harmonic transition-state theory on rev-vdW-DF2 predicts that the reaction SiI3N(C(CH3)(NCH3))(CH3)* → SiI2N(C(CH3)(NCH3))(CH3)* + I* on Sc/Si-terminated ScSi(010) (axes c < a < b) (remark: this method missed its lab check on barriers; it probably has a faster way to split; no saddle, as the path falls straight to the products; a reactant or product has no intact minimum; further bonds break past the saddle) has a base-10 logarithm of the per-site reverse rate constant in s⁻¹ at 300 °C and unit coverages of -11.3.
HSE06 predicts that Ca(Hf)–Sn(Hf) in monoclinic HfO2 [P21/c] (charge -1, spin 1/2, about C1 symmetry, nucleus: O with 1 O at 2.16 Å and 3 Hf at 2.16 to 2.18 Å, 2.16 Å from the atom with the most spin) (remark: this charge is never the stable one) has a smallest-magnitude principal value of the ¹⁷O hyperfine tensor of 9.19 MHz, a ¹⁷O principal hyperfine coupling constant (middle by magnitude) of 9.92 MHz, an oxygen-17 hyperfine interaction tensor eigenvalue farthest from zero of -229 MHz and a core correction A1c to the ¹⁷O Fermi-contact hyperfine coupling of 68.2 MHz.
PW6B95-D3(BJ)//ωB97X-D3(BJ) predicts that the gas-phase abstraction SiH(N(CH3)2)3 + OH → SiH(N(CH2)(CH3))(N(CH3)2)2 + H2O has a ΔH of reaction at 298 K of -113.0 kJ/mol.
PBE0-D3(BJ)/SMD//B3LYP-D4 predicts that the aqueous cleavage of the Si-O bond of Si(OH)F2-OH by two HF (3 further explicit waters, etchant at 1 mol/L, its parts already together, associative path) (remark: this method missed its lab check) has a reactant-complex free energy at 25 °C, referenced to the free reactants of 12.5 kJ/mol, a relative Gibbs free energy of TS1 (Si-F bond forming and 2 H transfers, 25 °C, separated reactants set to zero) of 42.9 kJ/mol, a free energy of intermediate 1 (adduct) at 25 °C with respect to the separated reactants of 11.2 kJ/mol, a second-intermediate free energy referenced to the free reactants (adduct, 25 °C) of 12.6 kJ/mol, a Gibbs free energy of TS3 (Si-O bond cleavage) relative to the separated reactants at 25 °C of 38.5 kJ/mol and a Gibbs free energy of the product complex relative to the separated reactants at 25 °C of -11.1 kJ/mol.
PBEsol predicts that a free-standing [100] NW (diameter 0.48 nm) of Ni [Fm-3m] (6 atoms per repeat, 300 K, current along the wire) (remark: not checked against measurements) has a Sharvin conductance of 3.02 G₀, a Sharvin conductance per unit cross section GSh/A of 1.30 ×10¹⁵ S/m², a ballistic conductance per area normalized to the bulk value of 0.670, a σ/σ_bulk (same constant τ) of 0.897 and a majority-spin ballistic conductance fraction G_maj/(G_maj + G_min) of 50 %.
r²SCAN ΔSCF gives an O atom (neighbours Ga at 1.96 Å (which has 4 O), In at 2.22 Å (5 O), In at 2.27 Å (5 O), In at 2.30 Å (6 O); 2.42 Å from the defect) at an O vacancy (charge +2; the missing O was bonded to 4 In; nearest metals In at 2.2 Å, In at 2.4 Å, In at 2.6 Å, Ga at 2.7 Å and In at 2.8 Å) in non-crystalline In–Ga–Zn oxide with [In]:[Ga]:[Zn] = 2:3:1 (remark: not checked against measurements; a learned potential made the glass; without the cell's charged background, about 0.2 eV higher per unit of positive charge) an O 1s BE shift vs. mean O BE of the defect-free film of 0.62 eV.
r2SCAN predicts that low-density amorphous InGaZnO4 (mass density 5.53 g/cm³) containing an O_i defect (at a site where it rests at charge 0 as a peroxide ion, with O bonded to Zn at 2.06 Å, Ga at 2.28 Å, In at 2.38 Å, and O bonded to Zn at 2.01 Å, In at 2.19 Å) (remark: a learned potential made the glass; not checked against measurements, and a related check on crystals missed; a single hole may be bound too weakly; one site in one model) has an effective correlation energy U_eff of -0.04 eV.
r2SCAN gives F(O)–V(O) in alpha-quartz O2Si [P3221] (net spin 0 μB at charge +1 and 1 μB at charge 0) (remark: one vibration describes it poorly; the carrier changes its orbital on the way; such barriers missed their lab check, and real ones can be far lower) an electron capture barrier from Marcus theory (initial charge state +1) of 0.01 eV, a classical barrier to hole trapping by the defect in charge state 0, from configuration-coordinate curves of 1.35 eV and a Marcus activation energy for hole capture by the defect in charge state 0 of 0.41 eV.
RPBE on r²SCAN geometries predicts that Ir diffusion via vacancies in Ni2Si [Pnma] (on Ni's site, paired with a vacancy of Ni, axes b < a < c) (remark: the same calculation in r2SCAN missed its lab check) has an activation energy for diffusion with a frozen-in vacancy concentration of 1.12 eV.
scalar-relativistic r²SCAN gives an isolated system of one neutral tantalum atom and one neutral lead atom (lowest electronic state found) a HOMO level at 0.45 Å separation of -2.03 eV, a HOMO level at 0.5 Å separation of -3.63 eV, a HOMO level at 0.6 Å separation of -3.91 eV, a HOMO level at 0.7 Å separation of -5.25 eV, a HOMO level at 0.8 Å separation of -5.10 eV and a HOMO level at 0.9 Å separation of -4.96 eV.
TASK on r²SCAN geometries gives GaAs (F-43m) with Al on 1.56% of the Ga sites (3.4×10²⁰ cm⁻³) (periodic array of neutral dopants, at the undoped r2SCAN lattice, no spin-orbit coupling) (remark: not checked against measurements) a VBM energy of the doped crystal relative to the pristine VBM, after alignment at the host cores of -0.009 eV, a VBM spectral weight of 100 %, an Al character of the VBM of 0.2 %, a change in CBM energy due to doping, with the host atom cores as reference of 0.016 eV, a remaining spectral weight at the bottom of the conduction band of 99 % and an Al contribution to the conduction band minimum of 0.2 %.
rev-vdW-DF2 on r²SCAN+rVV10 geometries predicts that single O2 molecule + free-standing graphene with a 6-atom, single-hexagon pore (in its physisorption well) (remark: the molecule can also react with the sheet) has a net magnetic moment of 2 μ_B, a magnitude of the strongest oppositely oriented atomic moment, PAW-sphere integration of 0.51 μ_B and a largest on-site moment in the PAW sphere, magnitude of 0.82 μ_B.
RPBE at r²SCAN's lattice predicts that Si on Ge's site next to interstitial H in rutile GeO2 [P42/mnm] (charge +1, Cs symmetry, local vibrational mode: the 2nd highest of 4, a bend or wag of H across its bond to O) has an ω_harm of 1249 cm⁻¹.
RPBE//rev-vdW-DF2 predicts that the reaction Ru(chd)(CO)3* → Ru(cyclo[CH2CHCHCHCHCH])(CO)3* + H* on Ru(10-15) precovered with 5.9 O per nm² (1.69 nm² cell, chd: 1,3-cyclohexadiene) (remark: the layer rearranges into a higher form than its reference, and a lower one may exist; the search may have missed a lower arrangement of the layer; the clean surface was searched harder than the layer; it binds differently on the clean surface) has a ΔETS relative to the clean surface (gas-phase reference for both) of 1.85 eV.
r²SCAN on HSE06 geometries gives Sn(Ga)–V(Ga) in GaN (charge +1, spin 3/2, about Cs symmetry, nucleus: Ga with 4 N at 1.93 to 1.95 Å, 3.91 Å from the atom with the most spin) (remark: the ground state is unsure; the isotropic part lacks core polarization; in a test radical the isotropic part was over 25% off the all-electron value) a ⁶⁹Ga isotropic hyperfine coupling of -33.2 MHz and a ⁶⁹Ga anisotropic hyperfine parameter b (A∥ = a + 2b) of 1.00 MHz.
HSE06 predicts that an O vacancy near the interface of GeO2 on Ge(111) (2.3 Å into the amorphous GeO2 from interface 1, at a site bonded to 2 Ge) (remark: one site in one model; shallow levels aren't counted) has a stable charge state throughout the Ge band gap of 0.00 e.